When hexagonal NaSe [P6₃/mmc, no. 194] is calculated with DFT (r2SCAN), the bulk modulus is 25 GPa. When tetragonal Ta₄Nb₅Rh [P4/mmm, no. 123] is calculated with DFT-PBEsol, the bulk modulus is 203 GPa. We ran MACE-MPA-0 (machine-learned potential) on Yb2Ni4AsP3 [Amm2] and found that its bulk modulus is 117 GPa. When tetragonal CoNi₂ [I4₁/amd, no. 141] is calculated with DFT-PBEsol, the bulk modulus is 234 GPa. When CaPdAuAg [I-4m2] is calculated with PET-OMat-S (machine-learned potential), the bulk modulus is 81 GPa. When monoclinic CuGe₂As₃ [Cc, no. 9] is calculated with DFT-PBEsol, the bulk modulus is 72 GPa. We ran DFT-PBEsol on orthorhombic Ba₂LaAcO₄I₂ [Amm2, no. 38] and found that its bulk modulus is 37 GPa. We ran SevenNet-l3i5 (machine-learned potential) on orthorhombic MgTi₂O₄ [Cmcm, no. 63] and found that its bulk modulus is 177 GPa. When monoclinic Bi₂Sb₂S₃Te₃ [P2/m, no. 10] is calculated with rVV10, the bulk modulus is 33 GPa. When trigonal YZr₂N₃ [P3̄m1, no. 164] is calculated with PET-MAD-S 1.6 (machine-learned potential), the bulk modulus is 196 GPa. When tetragonal Ti₂In [I4/mmm, no. 139] is calculated with PET-OMat-S (machine-learned potential), the bulk modulus is 103 GPa. We ran DFT-PBEsol on cubic K₃NaH₄ [Pm3̄m, no. 221] and found that its bulk modulus is 17 GPa. We ran DFT-PBEsol on Cs2AlH5 [P4/mmm] and found that its bulk modulus is 20 GPa. We ran PET-OMat-S (machine-learned potential) on trigonal Ru₃IrCo₃ [P3m1, no. 156] and found that its bulk modulus is 242 GPa. We ran PET-OMAD-S (machine-learned potential) on Cd3Hg2Se2Te3 [Cm] and found that its bulk modulus is 44 GPa. We ran DFT (r2SCAN) on SrNb2O6 [C2/m] and found that its bulk modulus is 97 GPa.